Within ωB97M-V without VV10//ωB97X-D3(BJ), gaseous AlMe3(thf) (name: trimethyl(tetrahydrofuran)aluminium) is found to have a permanent dipole moment of 5.54 D.